First-principles data

NaSe(11-20) (P6_3/mmc, hexagonal), 11.6 Å thin film | HSE06 hybrid DFT | calculated smallest direct gap: 1.581 eV
NaSeAsS (Cc, monoclinic), Mg substituting for Na, substituted fraction x = 1/8 | r2SCAN meta-GGA | substitution energy: 0.0 eV
Mn2CaNP(100) (Cmcm, orthorhombic), 7.1 Å thin film | r2SCAN meta-GGA | density of states within about 0.2 eV of the Fermi level: 0.438 states/eV per atom | largest spin moment on one atom: 3.001 μB
Al5Ni2Ti (I4/mmm, tetragonal) | r2SCAN+rVV10 | density of states within about 0.2 eV of the Fermi level: 0.295 states/eV per atom
FeAgCuO4 (C2/c), Pb substituting for Ag, 1 in 4 | DFT (PBEsol) | density of states within about 0.4 eV of the Fermi level: 0.503 states/eV per atom | spin polarisation near the Fermi level: -38.83 % | net spin moment of the cell: 6.907 μB | largest spin moment on one atom: 1.749 μB
Sr2ZnPBi(010) (P2_1/m, monoclinic), 8.9 Å thin film | PBEsol+D3(BJ) | electron affinity: 3.3 eV
Zr2Hf3S6Se4 (P3m1, trigonal) | HSE06+D3(BJ) | calculated widest gap near the Fermi level: 0.875 eV | calculated gap between filled and empty levels: 0.875 eV
Mg3Zn2In (P4/mmm), (110) surface, 9.2 Å film | MS-B86bl | calculated band gap: 0.0 eV
Ga2AsSb (P1, triclinic), Cd substituting for Ga (site 4 of 4), substituted fraction x = 1/16 | r2SCAN meta-GGA | substitution energy: 0.9 eV
TaHf2S5Te (P3m1, trigonal), Nb substituting for Hf (6-fold site), substituted fraction x = 1/8 | DFT-LDA | density of states within about 0.4 eV of the Fermi level: 0.420 states/eV per atom
Mn6BGe2 (P-62m, hexagonal) | DFT (PBEsol) | density of states within about 0.4 eV of the Fermi level: 0.878 states/eV per atom | spin polarisation near the Fermi level: 46.48 % | largest spin moment on one atom: 2.235 μB
ZrP2O7 (Pnnm, orthorhombic), As substituting for P, substituted fraction x = 1/8 | HSE06 hybrid DFT | lattice constant a: 6.761 Å | lattice constant b: 8.459 Å | lattice constant c: 5.441 Å | mean distance from the doped site to its 4 nearest neighbours: 1.667 Å | change in volume per atom: -0.241 %
Pt7CaBa2B2 (C2/m, monoclinic), neutral Pt-on-Ba antisite, 36-atom simulation cell, with respect to the elemental phases | PET-MAD-S 1.6 (machine-learned potential) | defect formation energy: 2.6 eV
V2FePt3 (Cmmm), (010) surface, 17.0 Å film | r2SCAN+rVV10 (remark: not the ground state; doubtful) | net moment: 0.6 μB per atom
Co4RuFeSc2C2 (I4/mmm, tetragonal) | WC | density of states within about 0.4 eV of the Fermi level: 0.657 states/eV per atom | spin polarisation near the Fermi level: -22.66 % | largest spin moment on one atom: 0.644 μB
Al12CoFe (Amm2, orthorhombic), neutral vacant Al site (next to 9 Al and 2 Co), 28-atom supercell | HSE06 hybrid DFT | density of states within about 0.4 eV of the Fermi level: 0.234 states/eV per atom